DFT results

Crystal, Symmetry, System, Method, Remark, Result
intermetallic RuRh₃, "Pmmm, #47", -, rSCAN, -, density of states within about 0.2 eV of the Fermi level 1.089 states/eV per atom; mean Fermi velocity 4.731 10⁵ m/s
Na₂TlPS₄, "I4̄2m, #121", -, GGA-PBEsol, -, elastic constant C11 52.06 GPa; elastic constant C12 18.89 GPa; elastic constant C13 16.91 GPa; elastic constant C33 34.07 GPa; elastic constant C44 4.88 GPa
Li₂ScTlS₂Se₂, "P1, #1", "uniaxially strained by -2.25% along [010], zero transverse strain", DD-r2SCANH, -, theoretical band gap 2.99 eV
intermetallic WRh₂, "Immm, #71", -, r²SCAN, -, phonon-limited resistivity at 300 K 19.5 μΩ cm
B2 RuAl, -, -0.75% equibiaxial strain in (110), PET-MAD-S 1.6 (machine-learned potential), -, "energy relative to the unstrained cell 1.846 meV/atom; mean in-plane stress, positive in tension -3.047 GPa"
strontium platinum oxide SrPt₃O₆, "Cmmm, #65", -, r²SCAN, -, formation energy -1.19 eV/atom
In₂PSb, "R3m, #160", 6 GPa, DFT-LDA, -, density of states within about 0.2 eV of the Fermi level 0.038 states/eV per atom
intermetallic Co₄Ni₂Al₃In₃, "I4/mmm, #139", -, BLYP, doubtful: it includes the strain energy of another functional's geometry, energy of mixing from Co2NiAl3 and Co2NiIn3 in the P4/mmm structure 92.41 meV/atom